## orthorhombic barium fluoride(001) surface, 8.0 Å film
GGA-PBE results
E$_{surf}$: 0.35 J m-2
experiment: BaF2 (Fm-3m): surface energy = 0.28 J/m² (experimental)

## NbZrHfN$_{3}$ (I4mm), neutral niobium-on-hafnium antisite, 30-atom cell, from the pure elements
GGA-PBE results
remark: doubtful: it includes the strain energy of another functional's geometry
formation energy: 1.52 eV

## hcp indium (P6$_{3}$/mmc)
GGA-PBE results
unit-cell parameter a: 3.391 Å
c-axis lattice parameter: 5.549 Å

## FeCo, thin (110)-oriented layer, about 10 Å thick
r2SCAN meta-GGA results
total magnetic moment per atom: 2.35 μB/atom

## ZnMgF$_{4}$(100) surface (Cmmm), 6.7 Å film
GGA-PBE results
VBM depth below vacuum: 9.17 eV

## HfSSe (P$\bar{3}$m1), phosphorus-for-sulfur substitution, 1 in 8
PBE+D3(BJ) results
calculated E$_{LUMO}$ − E$_{HOMO}$: 0.000 eV

## Hg$_{2}$CdS$_{3}$(11$\bar{2}$0) surface (P3m1), 8.3 Å film
DFT-LDA results
VBM depth below vacuum: 5.78 eV

## Ru$_{2}$NbTi(110) surface (Fm$\bar{3}$m), 6.6 Å film
GGA-PBEsol results
D(E) averaged from about 0.2 eV below to about 0.2 eV above E$_{F}$: 0.741 states/eV per atom

## hcp Ag (P63/mmc), (10-10) surface, 9.9 Å film
SCC-DFTB (tight binding) results
D(E) averaged from about 0.2 eV below to about 0.2 eV above E$_{F}$: 0.305 states/eV per atom

## 4H-silicon carbide, boron-for-silicon substitution (site 2 of 2), 1 in 16
GGA-PBEsol results
ΔE$_{sub}$: 2.43 eV

## bismuth telluroiodide (P6$_{3}$mc), sulfur-for-iodine substitution, 1 in 8
HSE06 hybrid DFT results
calculated largest eigenvalue gap in the neighborhood of the Fermi level: 1.382 eV
calculated E$_{LUMO}$ − E$_{HOMO}$: 0.000 eV
cell spin magnetic moment: 0.999 μ_B
maximum local spin moment: 0.264 μ_B
experiment: undoped BiTeI (P3m1): optical gap = 0.46 eV (E parallel to c, possibly direct transition)

## CuLiPO$_{4}$ (P$\bar{1}$), nitrogen-for-oxygen substitution (site 3 of 8), 1 in 16
PBEsol+U results
cell spin magnetic moment: 5 μ_B
maximum local spin moment: 0.959 μ_B

## TaNbC (Cm)
GGA-PBEsol results
E$_{f}$: -0.59 eV/atom

## Ga$_{2}$AlIn$_{3}$N$_{6}$ (P31m)
GW (G₀W₀@PBE) results
calculated electronic band gap: 1.11 eV

## niobium monoxide(110) surface (Pm$\bar{3}$m), 13.8 Å film
GGA-PBEsol results
mean nearest-neighbour distance: 2.068 Å
slab thickness between the outermost nuclei: 11.91 Å
minimum nearest-neighbour distance: 2.026 Å

## SnSi$_{5}$C$_{6}$ (P3m1), phosphorus-for-carbon substitution (site 6 of 6), 1 in 24
SevenNet-0 (machine-learned potential) results
ΔE$_{sub}$: 0.92 eV